Calculated properties

CuTiZr2 (P4/mmm) by WC+SOC => theoretical band gap E_g 0.00 eV
CdSeTe3Zn3 (R3m), under 2 GPa by revPBE0 => theoretical band gap E_g 2.57 eV
CdSSn (P21/m) by HSE06 => theoretical band gap E_g 0.00 eV
RuO2 (P42/mnm), -1.5% biaxial strain in the (001) plane by r²SCAN => theoretical band gap E_g 0.00 eV [measured: unstrained RuO2 (rutile, P42/mnm): band gap = 0 eV (metallic, no gap)]